We ran PBEsol ΔSCF on r²SCAN+rVV10 geometries on a surface Hf atom (bonded to 6 O, and to Cl of the adsorbate; 1.9 Å below the adsorbate-free surface's top heavy atom; one of 2 alike) beside intact adsorbed PCl3 on hydroxylated monoclinic HfO2(-111), with 2.3 terminal OH and 2.3 bridging OH per nm² (coverage 0.76 per nm²) (remark: its lab check passed, but had no case like this; at best metastable, as a reacted form is lower; less sure for a transition metal in a compound) and found that its E_B(Hf 4f7/2) − E_B(substrate Hf 4f7/2) is 0.14 eV.
We ran r²SCAN+rVV10 on α-cristobalite SiO2(101) in reconstructed form, with surface NH2, after adsorption of 1.2 HF per nm² (in-plane supercell area: 1.63 nm2) (remark: the surface is metastable, as it has a lower form) and found that its valence band maximum of the slab's upper half relative to vacuum is -5.90 eV and its vacuum-referenced CBM projected on the upper half of the slab is -0.59 eV.